DFT results

- thermally activated molybdenum ALD on (110)-oriented Mo with (η5-C5H5)Mo(CO)3H in the first half-cycle and H$_{2}$O$_{2}$ in the second, doses: 10 Pa for 2 s then 100 Pa for 10 s, with 5 s purges: a mean-field microkinetic model on optB88-vdW//rev-vdW-DF2 (worse than guessing on published processes) (remark: this model missed its lab check; the model has no sink for the precursor's carbon, so any that stays limits growth; saturation is unsure, as dense layers rebuild the surface; self-limited growth) net Mo growth per cycle (400 °C) 3.6 atoms/nm²
- clean Si-Co-Si trilayer-terminated CoSi$_{2}$(111), N atom (bonded to 2 C and Zr) of intact adsorbed Zr(NMe2)4, surface coverage 0.91 nm⁻²: r²SCAN ΔSCF on r²SCAN+rVV10 geometries (remark: not checked against measurements; the hole is probably overscreened in this small cell) core-level N 1s binding-energy shift (relative to N bonded to 2 C and Zr in gaseous Zr(NMe2)4, after adding the adsorbate-free surface's work function) 0.50 eV, final-state (screening) part of the N 1s shift (relative to N bonded to 2 C and Zr in gaseous Zr(NMe2)4, after adding the adsorbate-free surface's work function) -1.66 eV
- aqueous cleavage of the Si-O bond of SiH2(SiH3)-OH (a cluster model of silicon) by F⁻, plus 3 explicit H2O, etchant conc. 1 M, proceeding associatively: ωB97M-V/C-PCM//B3LYP-D4 (remark: this method missed its lab check; the change with temperature is unreliable; rough, as its top isn't a saddle) log10 of the Eyring rate per bond in s⁻¹ (80 °C, 1 mol/L of etchant) -1.2
- AlH3(N(CH3)3) adsorbed on Al/Rh-terminated RhAl(110): r²SCAN+rVV10//rev-vdW-DF2 (remark: the same calculation in rev-vdW-DF2 missed its lab check on binding energies) harmonic free energy of adsorption at 10 Pa (200 °C) -2.32 eV, harmonic free energy of adsorption at 10 Pa (300 °C) -2.06 eV, harmonic free energy of adsorption at 10 Pa (400 °C) -1.80 eV